DFT results

Task: estimate the a mean-field microkinetic model on r2SCAN+rVV10//rev-vdW-DF2 (worse than guessing on published processes) result for an AB-type thermal ALD process for CoSi2 (A = Co(acac)2, B = SiH2I2) on CoSi2(111) with Si termination (doses: 10 Pa for 2 s then 100 Pa for 10 s, with 5 s purges, acac: acetylacetonate) (remark: this model missed its lab check; growth from the precursor alone may be false; the model has no sink for the precursor's carbon, so any that stays limits growth; the precursor may be bound too weakly, as this method favours another spin; saturation is unsure, as dense layers rebuild the surface; no growth of CoSi2, with solid C favoured; that may be false, as this functional puts deposition too far uphill).
Answer: net number of Co atoms deposited per unit area per cycle at 200 °C 0.00 atoms/nm² and net number of Si atoms deposited per unit area per cycle at 200 °C 0.00 atoms/nm²

Task: estimate the a mean-field microkinetic model on r2SCAN+rVV10//rev-vdW-DF2 (worse than guessing on published processes) result for thermal ALD of CoSi on Co/Si-terminated CoSi(100) using the pulse sequence Co(acac)3/SiH4/H2 (doses: 10 Pa for 2 s then 100 Pa for 10 s then 100 Pa for 10 s, with 5 s purges, acac: acetylacetonate) (remark: this model missed its lab check; the model has no sink for the precursor's carbon, so any that stays limits growth; the slab's lower magnetic state isn't used; no growth of CoSi, with solid SiC favoured; that may be false, as this functional puts deposition too far uphill).
Answer: net number of Co atoms deposited per unit area per cycle at 200 °C 0.00 atoms/nm², net number of Si atoms deposited per unit area per cycle at 200 °C 0.00 atoms/nm², net number of Co atoms deposited per unit area per cycle at 300 °C 0.036 atoms/nm² and net number of Si atoms deposited per unit area per cycle at 300 °C 0.072 atoms/nm²